Compound, Symmetry, Method, Result
rhombohedral Pd3RhSe8, "R-3m, rhombohedral", r2SCAN+rVV10, unscreened free-carrier plasma energy ħω_p 2.24 eV; lowest unscreened intraband plasma energy over electric-field directions 1.73 eV; lowest plasmon excitation energy 19.93 eV; fraction of incident sunlight absorbed by an opaque specimen 50 %; light transmittance τ_v of a 10 nm layer 24 %; width of the hyperbolic region 0.00 eV
tetragonal Ru2ScTi, "P4/mmm, tetragonal", r2SCAN, unscreened free-carrier plasma energy ħω_p 6.00 eV; lowest unscreened intraband plasma energy over electric-field directions 5.68 eV; lowest plasmon excitation energy 10.91 eV; fraction of incident sunlight absorbed by an opaque specimen 43 %; light transmittance τ_v of a 10 nm layer 16 %; width of the hyperbolic region 0.00 eV
orthorhombic Co2Sc2Si, "Immm, orthorhombic", r2SCAN, unscreened free-carrier plasma energy ħω_p 3.46 eV; lowest unscreened intraband plasma energy over electric-field directions 1.98 eV; lowest plasmon excitation energy 16.15 eV; fraction of incident sunlight absorbed by an opaque specimen 45 %; light transmittance τ_v of a 10 nm layer 23 %; width of the hyperbolic region 0.00 eV
triclinic C24H24F6PS16, "P-1, triclinic", r2SCAN+rVV10, unscreened free-carrier plasma energy ħω_p 0.84 eV; lowest unscreened intraband plasma energy over electric-field directions 0.01 eV; lowest plasmon excitation energy 0.59 eV; interband transition threshold 1.01 eV; spectral width of the transmission window above the plasmon 0.42 eV; fraction of incident sunlight absorbed by an opaque specimen 87 %
orthorhombic CuN2NiSr2, "Pmmm, orthorhombic", r2SCAN, unscreened free-carrier plasma energy ħω_p 3.02 eV; lowest unscreened intraband plasma energy over electric-field directions 0.89 eV; interband transition threshold 0.45 eV; fraction of incident sunlight absorbed by an opaque specimen 64 %; light transmittance τ_v of a 10 nm layer 59 %; width of the hyperbolic region 1.38 eV
hexagonal AsCoTa, "P-62m, hexagonal", r2SCAN, unscreened free-carrier plasma energy ħω_p 2.38 eV; lowest unscreened intraband plasma energy over electric-field directions 2.16 eV; lowest plasmon excitation energy 22.35 eV; fraction of incident sunlight absorbed by an opaque specimen 46 %; light transmittance τ_v of a 10 nm layer 21 %; width of the hyperbolic region 0.00 eV
monoclinic Mo6Ta2W, "C2/m, monoclinic", r2SCAN, unscreened free-carrier plasma energy ħω_p 6.87 eV; lowest unscreened intraband plasma energy over electric-field directions 6.77 eV; lowest plasmon excitation energy 10.89 eV; plasmonic quality factor −ε_1/ε_2 at 633 nm 0.05; fraction of incident sunlight absorbed by an opaque specimen 34 %; light transmittance τ_v of a 10 nm layer 15 %
orthorhombic Pd2Zn4Zr3, "Cccm, orthorhombic", r2SCAN, unscreened free-carrier plasma energy ħω_p 3.75 eV; lowest unscreened intraband plasma energy over electric-field directions 2.26 eV; lowest plasmon excitation energy 14.24 eV; plasmonic quality factor −ε_1/ε_2 at 633 nm 0.37; fraction of incident sunlight absorbed by an opaque specimen 37 %; light transmittance τ_v of a 10 nm layer 20 %
tetragonal BaBiSc, "I4/mmm, tetragonal", r2SCAN+rVV10, unscreened free-carrier plasma energy ħω_p 1.66 eV; lowest unscreened intraband plasma energy over electric-field directions 0.70 eV; lowest plasmon excitation energy 10.66 eV; fraction of incident sunlight absorbed by an opaque specimen 64 %; light transmittance τ_v of a 10 nm layer 37 %; width of the hyperbolic region 0.00 eV
ZrRhIrSn, I-4m2, r2SCAN, unscreened free-carrier plasma energy ħω_p 2.20 eV; lowest unscreened intraband plasma energy over electric-field directions 1.51 eV; lowest plasmon excitation energy 16.40 eV; fraction of incident sunlight absorbed by an opaque specimen 47 %; light transmittance τ_v of a 10 nm layer 19 %; width of the hyperbolic region 0.00 eV
cubic CoCuPt6, "Fm-3m, cubic", r2SCAN, unscreened free-carrier plasma energy ħω_p 5.74 eV; plasmonic quality factor −ε_1/ε_2 at 633 nm 0.81; fraction of incident sunlight absorbed by an opaque specimen 25 %; light transmittance τ_v of a 10 nm layer 18 %; average imaginary part of the interband relative permittivity (800–2500 nm) 74
tetragonal Ag3Ca2InSn4, "P-4m2, tetragonal", r2SCAN, unscreened free-carrier plasma energy ħω_p 4.51 eV; lowest unscreened intraband plasma energy over electric-field directions 1.57 eV; lowest plasmon excitation energy 11.89 eV; fraction of incident sunlight absorbed by an opaque specimen 42 %; light transmittance τ_v of a 10 nm layer 20 %; width of the hyperbolic region 0.55 eV
cubic Al7Sr, "Fm-3m, cubic", r2SCAN, unscreened free-carrier plasma energy ħω_p 7.14 eV; lowest plasmon excitation energy 14.24 eV; plasmonic quality factor −ε_1/ε_2 at 633 nm 1.0; fraction of incident sunlight absorbed by an opaque specimen 19 %; light transmittance τ_v of a 10 nm layer 10 %; average imaginary part of the interband relative permittivity (800–2500 nm) 62
tetragonal Ca2Ga10Pt, "I4/mmm, tetragonal", r2SCAN, unscreened free-carrier plasma energy ħω_p 5.10 eV; lowest unscreened intraband plasma energy over electric-field directions 3.39 eV; lowest plasmon excitation energy 13.95 eV; fraction of incident sunlight absorbed by an opaque specimen 37 %; light transmittance τ_v of a 10 nm layer 15 %; width of the hyperbolic region 0.00 eV
orthorhombic AsBi2Rh3, "Cmc2_1, orthorhombic", r2SCAN, unscreened free-carrier plasma energy ħω_p 2.28 eV; lowest unscreened intraband plasma energy over electric-field directions 1.98 eV; lowest plasmon excitation energy 18.03 eV; fraction of incident sunlight absorbed by an opaque specimen 43 %; light transmittance τ_v of a 10 nm layer 20 %; width of the hyperbolic region 0.00 eV
LaCuAl, P-62m, r2SCAN, unscreened free-carrier plasma energy ħω_p 2.40 eV; lowest unscreened intraband plasma energy over electric-field directions 2.01 eV; lowest plasmon excitation energy 12.80 eV; plasmonic quality factor −ε_1/ε_2 at 633 nm 0.11; fraction of incident sunlight absorbed by an opaque specimen 39 %; light transmittance τ_v of a 10 nm layer 20 %